{"formula": "monoclinic hafnium(IV) oxide", "sg": "P2₁/c", "case": "defect pair of lanthanum on the hafnium site and tungsten on the hafnium site, charge -1, spin 1, about C1 symmetry, nucleus: Hf with 7 O at 2.04 to 2.24 Å, 3.38 Å from the atom with the most spin", "xc": "hybrid DFT (HSE06)", "remark": "hardly checked against measurements for such a metal; the isotropic part lacks core polarization", "principal component of A(¹⁷⁷Hf) with the smallest absolute value [MHz]": 8.19, "intermediate-magnitude principal value of the ¹⁷⁷Hf hyperfine tensor [MHz]": 8.66, "hafnium-177 hyperfine interaction tensor eigenvalue farthest from zero [MHz]": 9.25}
{"formula": "amorphous Ga₂O₃", "case": "O atom (bonded to 3 Ga; 3.49 Å from the defect) at an O vacancy (charge 0; the missing O was bonded to 3 Ga; nearest metals Ga at 1.4 Å, Ga at 1.8 Å, Ga at 2.2 Å, Ga at 2.8 Å and Ga at 3.0 Å)", "xc": "DFT (r2SCAN)", "remark": "not checked against measurements; a learned potential made the glass; with the core hole its sign may differ", "initial-state chemical shift of the O 1s binding energy from its mean in the defect-free film [eV]": -0.26, "O 1s binding energy shift in the initial-state approximation, relative to the same atom without the defect [eV]": -0.10}
{"formula": "additional O atom in a-Ta₃₉Al₁₄N₄₇", "case": "single periodic cell, highest barrier point of the easiest cell-spanning diffusion path, surrounded by Ta at 2.01 Å, Ta at 2.04 Å, Al at 2.19 Å, static energies without ZPE", "xc": "DFT (r2SCAN)", "remark": "not checked against measurements; an unconverged hop may be higher; for H in metallic glasses such barriers are mostly above the measured ones; a learned potential made the glass", "activation energy of permeability (per atom, from triplet-state O₂ gas) [eV]": -2.36}
{"formula": "monoclinic ZrO2", "sg": "P21/c", "case": "C on O's site next to Cl on O's site, charge -2, spin 1/2, on the O site with 4 Zr at a mean 2.21 Å and the O site with 3 Zr at a mean 2.09 Å, about C1 symmetry, nucleus: C with 4 Zr at 2.13 to 2.21 Å, part of the defect, 4.83 Å from the atom with the most spin", "xc": "hybrid DFT (HSE06)", "¹³C isotropic hyperfine parameter a_iso [MHz]": -0.22, "b(¹³C) (where A∥ = a + 2b) [MHz]": -0.08, "atomic spin population (Voronoi partitioning) [electrons]": 0.000}
{"formula": "splitting of chemisorbed AlI₂ into adsorbed AlI and an iodine adatom on Al-terminated Ni₂Al₃(101̄1)", "xc": "harmonic transition-state theory on r²SCAN+rVV10//rev-vdW-DF2", "remark": "the same calculation in rev-vdW-DF2 missed its lab check on barriers", "log₁₀ of the forward rate constant kf (s⁻¹) at 200 °C": 12.0, "log₁₀ of the forward rate constant kf (s⁻¹) at 300 °C": 12.0, "log₁₀ of the forward rate constant kf (s⁻¹) at 400 °C": 12.1, "log10(k_rev/s⁻¹) at 300 °C, per site at unit coverages": 6.1}
{"formula": "pristine (0001) facet of β-phase Si₃N₄", "case": "C atom (in C8H12Pt; bonded to H and 2 C, and to Si of the surface) of reacted Pt(MeCp)Me3 (split into C9H15Pt (on N and Si) and H (on N)), 0.67 nm⁻² coverage", "xc": "r²SCAN ΔSCF on r²SCAN+rVV10 geometries", "remark": "not checked against measurements; the surface is metastable, as it has a lower form; other products may be lower", "core-level C 1s binding-energy shift (relative to C bonded to H, 2 C and Pt in gaseous Pt(MeCp)Me3, a mean over 2 such atoms) [eV]": -0.40, "initial-state part of the C 1s shift (relative to C bonded to H, 2 C and Pt in gaseous Pt(MeCp)Me3, a mean over 2 such atoms) [eV]": 0.51, "final-state (screening) part of the C 1s shift (relative to C bonded to H, 2 C and Pt in gaseous Pt(MeCp)Me3, a mean over 2 such atoms) [eV]": -0.91}
{"formula": "pristine (101) face of TiO₂ in the anatase structure", "case": "ordered monolayer of the thiol C6H5F9S (R-SH → RS* + H*, R = 1H,1H,2H,2H-perfluorohexyl, H* on a surface anion), 3.45 molecules/nm², 2 per cell", "xc": "rev-vdW-DF2", "remark": "this kind of calculation missed its lab check; such tilts were far too large; protons moved, so the layer isn't quite the equation's product", "mean chain tilt from the substrate normal [degrees]": 35}
{"formula": "Nb4N3", "sg": "I4/mmm", "case": "neutral Nb vacancy, the lowest of the inequivalent Nb sites, removed Nb referred to the pure element", "xc": "DFT (r2SCAN)", "remark": "not checked against measurements", "E_form [eV]": 1.6}
{"formula": "rutile tin(IV) oxide", "case": "Caᵢ migration, path: the lowest for long-range travel along one line, charge +2", "xc": "DFT-PBEsol", "remark": "not checked against measurements", "activation energy for migration [eV]": 0.19, "migration volume ΔVm = ∂Em/∂P [Å3]": 0.2, "rate of change of the diffusion barrier with equibiaxial tensile strain in the (001) plane [meV/%]": -36, "change in migration barrier per unit tensile strain, uniaxial stress along [100] [meV/%]": -7}
{"formula": "amorphous oxide with a metal composition of In:Ga:Zn = 1:3:6", "case": "Ga atom (bonded to 4 O; 2.83 Å from the defect) at an O vacancy (charge 0; the missing O was bonded to 1 Ga and 2 Zn; nearest metals Zn at 1.3 Å, Ga at 1.6 Å, Ga at 2.8 Å, Zn at 2.9 Å and Zn at 3.4 Å)", "xc": "DFT (r2SCAN)", "remark": "not checked against measurements; a learned potential made the glass; with the core hole its sign may differ", "initial-state chemical shift of the Ga 1s binding energy from its mean in the defect-free film [eV]": -0.20, "Ga 1s binding energy shift in the initial-state approximation, relative to the same atom without the defect [eV]": 0.14}
{"formula": "hydroxylated α-cristobalite SiO₂(101) with 4.9 single silanols per nm²", "case": "reaction Fe(CO)5 → Fe(CO)4* + CO (neutral ligand's displacement), surface supercell of 1.63 nm²", "xc": "transition-state theory on HSE06-D3(BJ)//r²SCAN+rVV10", "remark": "not checked against measurements", "common logarithm of the barrier-crossing frequency per free site, in s⁻¹, from the gas at 1 Torr and 100 °C": -13.1, "common logarithm of the barrier-crossing frequency per free site, in s⁻¹, from the gas at 1 Torr and 200 °C": -10.0, "common logarithm of the barrier-crossing frequency per free site, in s⁻¹, from the gas at 1 Torr and 300 °C": -8.0, "common logarithm of the barrier-crossing frequency per free site, in s⁻¹, from the gas at 1 Torr and 400 °C": -6.5, "log k (base 10, s⁻¹) referenced to the adsorbed state, T = 100 °C": -8.2, "log k (base 10, s⁻¹) referenced to the adsorbed state, T = 200 °C": -3.6}
{"formula": "a Si vacancy with added 4 H near the interface of SiO2 on 4H-SiC(11-20)", "case": "2.3 Å into the 4H-SiC from interface 1", "xc": "hybrid DFT (HSE06)", "remark": "one site in one model; not checked against measurements", "binding energy (positive if bound) relative to 4 free H atoms (Fermi level at the CBM of 4H-SiC) [eV]": 13.81}
{"formula": "interstitial H near the interface of pseudomorphic Si on Si0.75Ge0.25(001)", "case": "4.1 Å deep in the Si from interface 1, bonds to 2 Si at charge +1 vs. 1 Si at charge -1", "xc": "DFT (r2SCAN)", "remark": "one site in one model; the same calculation in HSE06 missed its lab check", "effective U for charge state 0 [eV]": -0.05}
{"formula": "gaseous WO(SiF3)F3", "xc": "ωB97X-D3(BJ)", "permanent electric dipole moment (μ) [D]": 1.16}
{"formula": "a-InGaZnO₄ at a low density of 5.24 g/cm³", "case": "O atom (of those within 4 Å) whose 1s level changes most at an O vacancy holding two H (charge 0)", "xc": "LAK ΔSCF on r²SCAN geometries", "remark": "not checked against measurements; a learned potential made the glass; some sites include a lasting rearrangement of the glass", "O 1s BE shift vs. the defect-free film's O mean (average of 9 sites) [eV]": 0.10, "O 1s binding energy minus its mean over O atoms in the defect-free film, lowest of 9 sites [eV]": -0.90, "ΔBE(O 1s) relative to the O mean in the defect-free film (max of 9 sites) [eV]": 0.85, "1σ scatter in ΔEB(O 1s) over 9 sites [eV]": 0.51}
{"formula": "a-InZnO (In:Zn = 1:1)", "case": "Zn atom (neighbours O at 1.98, 1.99 and 2.08 Å; H at 1.62 Å; nearest metal Zn at 2.73 Å; 1.62 Å from the defect) at an O vacancy holding two H (charge 0; as two H on metals; the missing O was bonded to 2 In and 2 Zn; nearest metals Zn at 2.0 Å, In at 2.1 Å, Zn at 2.5 Å, In at 2.7 Å and In at 3.4 Å)", "xc": "HSE06 on r²SCAN geometries", "remark": "such values missed their lab check; a learned potential made the glass; the structure isn't a minimum in HSE06", "QCC C_Q for Zn-67 [MHz]": -19.3, "asymmetry parameter η of the electric field gradient tensor": 0.65}